{"formula": "La3Cu2O4Se2", "sg": "I4/mmm", "case": "spin-orbit: if heavy", "xc": "phonons alone in r2SCAN, at 300 K", "ρ_ph(300 K) from r2SCAN with any SOC correction [μΩ-cm]": 108.24, "electronic mean free path ℓ at T = 300 K from r²SCAN, with any spin–orbit coupling correction included [nm]": 4.0}
{"formula": "Be6PN3", "sg": "Ia-3", "xc": "r²SCAN", "total magnetic moment per atom [μB/atom]": 0.00}
{"formula": "Sc3TiRh4AsTe3", "sg": "Pm", "xc": "r2SCAN+rVV10", "crystallographic density D_x [g/cm^3]": 8.14, "energy relative to the most stable decomposition products [meV per atom]": 205, "cohesive energy E_c [eV atom⁻¹]": 5.21, "DOS at the Fermi level [per eV per atom]": 0.06}
{"formula": "NaCuO2", "sg": "C2/m", "xc": "r2SCAN+U", "calculated band gap [eV]": 1.05}
{"formula": "CoNiBe2", "sg": "Fm-3m", "xc": "GGA-PBEsol", "E_f [eV atom⁻¹]": -0.43}
{"formula": "YSi9O2", "sg": "P-3m1", "xc": "r²SCAN", "bulk modulus [GPa]": 106}
{"formula": "ordered Hg0.5Cd0.5In2Se4", "sg": "F-43m", "case": "temperature: 600, bands: hse06, carriers: holes, doping: 19", "xc": "strained cells' stresses (r2SCAN)", "longitudinal elastic modulus (AMSET input) [GPa]": 84}
{"formula": "HfZrN2", "sg": "I41/amd", "xc": "r²SCAN", "E_f [eV atom⁻¹]": -1.91}
{"formula": "SnF3", "sg": "P4_2/mcm", "xc": "the Bethe-Salpeter equation (on r2SCAN's bands)", "S_1 exciton binding energy (BSE) [eV]": 0.593, "energy difference ΔE between the first non-dark singlet state and the lowest singlet state [meV]": 281}
{"formula": "BeB2O4", "sg": "P2_1/c", "xc": "r²SCAN", "E_f [eV atom⁻¹]": -2.67}
{"formula": "YAgO2", "sg": "P6_3/mmc", "xc": "r2SCAN, Reuss's bound at 300 K", "r2SCAN-calculated K_Reuss at 300 K [GPa]": 110.6}
{"formula": "PbLa2S4", "sg": "I-42d", "xc": "r2SCAN+rVV10", "total magnetic moment per atom [μB/atom]": 0.00}
{"formula": "K3CuO2F2", "sg": "Immm", "xc": "r2SCAN+rVV10", "V/N [Å3/atom]": 17.1}
{"formula": "TiV2N3", "sg": "R-3m", "case": "(01-18) surface", "xc": "r²SCAN", "surface formation energy [J m⁻²]": 1.66}
{"formula": "CdZnInOF5", "sg": "Pc", "xc": "r2SCAN+rVV10", "conduction-band density of states effective mass [m0]": 0.38, "hole DOS mass [m0]": 13.62, "minimum CB to CB+1 separation ΔE_min around the CBM [eV]": 1.96, "electron effective mass in the lightest direction [m0]": 0.37, "electron effective mass in the heaviest direction [m0]": 0.41, "absolute CBM offset between spin channels [eV]": 0.00}
{"formula": "Ba10Au5Al", "sg": "Fmm2", "xc": "r2SCAN, for the best-conducting or the mean polarisation", "remark": "above a zero of ε1 at 3.60 eV that is too damped to count", "lowest plasmon energy (best-conducting or mean polarization) [eV]": 8.03}